Simulation summary

DFT (r2SCAN) gives YMg₄Ga₂ (Cmmm) a spectral reflectance R(λ) at 450 nm of 67 %, a spectral reflectance R(λ) at 550 nm of 63 %, a spectral reflectance R(λ) at 633 nm of 64 % and a spectral reflectance R(λ) at 650 nm of 63 %. DFT (r2SCAN) gives Ca₅Au₂N₄ (P4/ncc) a Pugh's ratio B/G of 2.08, a speed of sound (longitudinal) of 4.76 km/s, a transverse speed of sound of 2.58 km/s, a mean sound velocity vm of 2.88 km/s, a characteristic Debye temperature Θ of 322 K and a minimum lattice thermal conductivity κ_min of 0.78 W m⁻¹ K⁻¹.